DFT results

3-atom W cluster on the clean buckled-dimer Ge(100)-p(2×2) surface, best structure found, including reacted configurations / r2SCAN+rVV10 (remark: this method missed its lab check; may include a change of the surface itself; an atom lies within the surface; it reacts with the surface, and a lower structure may well be missing) / per-atom dissociation energy of the supported cluster into isolated adatoms: 0.16 eV
bare Al(111), surface Al atom (bonded to 7 Al, and to Cl and Ta of the adsorbate; 0.3 Å above the adsorbate-free surface's top heavy atom) beside intact adsorbed TaCl5, coverage 0.91 per nm² / PBEsol ΔSCF on r2SCAN+rVV10 geometries (remark: its lab check passed, but had no case like this) / Al 2p3/2 binding energy (referenced to the Fermi level, calibrated to one measured line): 73.13 eV / Al 2p3/2 CLS relative to the substrate component: 0.49 eV
short-circuited CoSi2/o-Hf0.5Zr0.5O2/CoSi2 heterostructure (polar Pca2_1 phase, Si-terminated electrodes, all layers (001)-oriented), 8 cation planes thick, ordered alloy, fluorite-type CoSi2 strained to fit the film, abrupt single-domain model, polarization counted from cubic fluorite, with 1/2 F added for each outermost cation at its top interface, polarized away from the top interface / r2SCAN+rVV10 (remark: the same calculation in HSE06 missed its lab check; the electrode is strained by up to 5.1%; an electrode reconstructed) / electron injection barrier at the electrode from which the polarization points away: 1.55 eV / electron Schottky barrier height with polarization pointing toward the interface: 1.56 eV / depth of the valence-band maximum below the electrode Fermi level (P away from the interface): 3.03 eV / p-type SBH (polarization into the interface): 3.02 eV
Si-O bond hydrolysis of Si(OH)3-OH with NH3 assistance in aqueous medium, extra explicit waters: 3, etchant: 1 M, mechanism: associative / r2SCAN-D4/SMD//B3LYP-D4 (remark: this method missed its lab check; in ωB97M-V/SMD it lies below a neighboring minimum, so is no barrier from that side) / TS2 free energy referenced to the free reactants (H-transfer step, T = 25 °C): 39.0 kJ/mol / TS3 free energy referenced to the free reactants (H transfer, 25 °C): 39.3 kJ/mol
Hf2Si2O5N2 in non-crystalline form, reaction Hf-N + H2 → Hf-H + H-N of one molecule with one Hf-N bond, r(Hf–N) = 2.05 Å, one bond chosen for a low product energy, attacked HfN_3O_3, leaving NSi_1Hf_2, angles to the bond 116° and 130° / rev-vdW-DF2 on r2SCAN+rVV10 geometries (remark: barely checked against measurements; a learned potential made the glass; probably about 0.2 eV too low, to judge by coupled cluster on molecules; the search is unsure in glasses with a metal; the attacked bond doesn't fully break) / ETS (vs. free gas + empty glass): 0.90 eV / energy barrier relative to the most stable pre-reaction complex at the bond: 0.47 eV
H at an interstitial site near the interface between (001)-oriented silicon and its SiO2 overlayer in model 2, 0.1 Å on the Si side of interface 1, coordinated by 2 Si at charge +1 and by 1 Si at charge -1 / HSE06 (remark: one site in one model; includes a wider rearrangement of the stack; its rebonding leaves an atom further out short of a bond; its depth differs with its charge; this method missed its lab check; includes rebonding) / mass-weighted structural difference between the equilibrium geometries in charge states +1 and -1: 14.1 amu^½ Å
clean GaP(110), neutral Si atom on Ga's site, 1.25 nm² cell / r2SCAN+rVV10 (remark: this method missed its lab check) / ΔE_seg from layer 6 to the surface layer, negative when the atom prefers the surface layer: -0.80 eV / E_seg (layer 6 → layer 2), negative if favorable: -0.54 eV / 6th-to-3rd-layer segregation energy, negative when segregation is favoured: -0.36 eV / ΔE_seg (L6 → L4), <0 favourable: -0.24 eV
the reaction NiH(tmeda)Cl* → Ni(tmeda)Cl* + H* on Ni(111), tmeda: tetramethylethylenediamine / rev-vdW-DF2 / transition-state Ni–H bond length for the bond being broken: 2.03 Å / magnitude of the imaginary frequency at the transition state in the rigid-slab approximation: 493 cm-1 / net QTAIM charge on the adsorbate in the transition state: -0.04 e / zero-point energy contribution to the forward activation barrier: -0.01 eV
substrate-free alpha-Ga2O3 film (R-3c corundum) with (10-10) orientation and 7 layers of cations, bare slab, Miller indices for a 5.0 × 5.0 × 13.4 Å cell / r2SCAN on r2SCAN+rVV10 geometries (remark: not checked against measurements; it may have no barrier to the lower form; only metastable) / specific surface energy (mean of both faces): 1.75 J/m^2 / E_rel (ref. bulk β, C2/m): 550.5 meV per cation / unsigned vacuum potential jump ΔV_vac between opposite faces: 0.00 eV
aqueous-phase [Sn(C2O4)(OH)3(H2O)]−, distorted octahedral, singlet, ligand bound by 2 carboxyl O; ligand, in any protonation state: oxalate / ωB97M-V/SMD//B3LYP-D4 with no outer waters / highest occupied MO energy: -10.160 eV / LUMO level (possibly a diffuse orbital): 0.340 eV / continuum solvation free energy ΔG_solv: -342.6 kJ/mol / dipole moment in the center-of-mass frame: 16.56 D
Bi3SbTe6 in R-3m, #166, Si_Te, chemically ordered alloy, 6c lattice site, 3-fold coordinated by Bi at an average of 3.07 Å, atoms exchanged with the pure elemental phases / rev-vdW-DF2 with HSE06 band edges (remark: not checked against measurements) / formation energy ΔEf with the Fermi level at the center of the bandgap: 1.96 eV / lowest-formation-energy charge state at midgap: -2 e
atomic H adsorbed on Rh(211) precovered with 11.2 H per nm², 1.07 nm² cell / RPBE//rev-vdW-DF2 (remark: the same calculation in rev-vdW-DF2 missed its lab check on clean surfaces) / formation energy referenced to gas-phase H2: -0.29 eV / change in adsorption energy relative to the clean surface (positive = weaker binding): 0.14 eV
amorphous gallium zinc oxide with an atomic Ga:Zn ratio of 1:2, Zn atom (bonded to 4 O; 3.92 Å from the defect) at an O vacancy with one H 4.0 Å away (charge -1; as H on metal; the missing O was bonded to 1 Ga and 2 Zn; the metals nearest to the vacant site are Zn at 1.4 Å, Zn at 1.7 Å, Ga at 2.1 Å, Ga at 3.1 Å and Zn at 3.2 Å) / r²SCAN (remark: such values missed their lab check; a learned potential made the glass; metals trap two of the electrons, and in HSE06 such forms are almost never as stable as charge +1; the sign means little, as η is near 1) / ⁶⁷Zn quadrupolar coupling constant C_Q: 19.6 MHz / asymmetry parameter η of the electric field gradient tensor: 0.98
In3AlAs4 in P-43m, Bi on Al's site, an ordered alloy / DD-RSH-CAM / zero-phonon line for hole capture in charge state 0: 0.75 eV / lattice reorganization energy λ (h⁺ capture, initial q = 0): 0.13 eV / average vibrational quantum for hole capture by a center of charge 0: 22 meV / Huang–Rhys factor (lower bound) for hole capture in the 0 charge state: 5.8 / classical energy barrier for hole capture by multiphonon emission at charge 0: 0.78 eV / peak emission energy Eem for hole capture at charge 0 (if radiative): 0.62 eV
Ni(CO)4 adsorbed on Al/Ni-terminated NiAl(110) / detailed balance with unit sticking on optB88-vdW//rev-vdW-DF2 (remark: the same calculation in rev-vdW-DF2 missed its lab check on binding energies) / log10 k_des(200 °C) in s⁻¹: 0.1 / log10 k_des(300 °C) in s⁻¹: 3.0 / log10 k_des(400 °C) in s⁻¹: 5.1
clean InN(000-1)-2×2 with In adatoms, reaction AlCl3(g) → AlCl2* + Cl* (dissociative adsorption; AlCl2 goes to the N rest atom and Cl to the In adatom) at an adatom and the nearest rest atom (bare In and bare N), 1.30 nm² cell / r2SCAN+rVV10 (remark: not checked against measurements) / reactant adsorption energy (negative if bound): -4.42 eV / energy of reaction, from isolated reactants to product: -4.41 eV